[rev-vdW-DF2] RuH(PF2)(PF3)* → RuH(PF2)* + PF3* on Ru(0001) (remark: an earlier saddle may be higher): d_TS(Ru-F), breaking bond = 2.85 Å, ν‡ (magnitude of the imaginary frequency, fixed slab) = 87 1/cm, net atomic Bader charges summed over the adsorbate in the transition state = -0.48 e, ZPE correction to the forward barrier = -0.04 eV